| Compound | Space group | Case | Method | Remark | Result |
|---|---|---|---|---|---|
| W(110)–monoclinic HfO2(010)–W(110) junction with O added at an areal density of 5.6 nm⁻² | - | W atom (bonded to 2 O at 2.11 to 2.18 Å and 7 W at 2.64 to 3.23 Å; in the electrode's outer plane) in a stack | DFT-r2SCAN | one small model of the interface | Bader charge of W (ground state) 0.62 e |
| bare W(110) slab | - | surface W atom (bonded to 10 W, and to O and C of the adsorbate; 0.1 Å above the adsorbate-free surface's top heavy atom; one of 3 alike) beside reacted tricarbonyl(1,3-cyclohexadiene)ruthenium (split into C8H8O2Ru (on W) and CO (on W)), adsorbed at an areal density of 0.88/nm² | r2SCAN on r2SCAN+rVV10 geometries | other products may be lower | Bader charge of W (ground state) 0.41 e; Bader charge of W (with the core hole, counting its charge) -0.15 e; range of the initial-state W 4f7/2 shifts over the like atoms (highest less lowest) 0.30 eV |
| 2H-WS2 | P63/mmc | Cl on S's site next to interstitial H, 2H polytype, at the measured lattice, charge 0, atom: W with 1 H at 1.62 Å and 5 S at 2.38 to 2.39 Å, 1.6 Å from the defect | DFT-r2SCAN | - | Bader charge of W (ground state) 1.27 e; change in the Bader charge of W (from the perfect crystal) -0.09 e |
| bare Mo(110) slab | - | W atom (in F5W; bonded to 5 F, and to 2 Mo of the surface) of the adsorbed product of the step WF6 → WF5* + F*, adsorbed at an areal density of 0.89/nm² | r2SCAN on r2SCAN+rVV10 geometries | the product may have lower forms | Bader charge of W (ground state) 2.03 e; Bader charge of W (with the core hole, counting its charge) 1.60 e; adsorbate's gain of Bader electrons with the core hole (which overstates the charge transfer) 1.32 |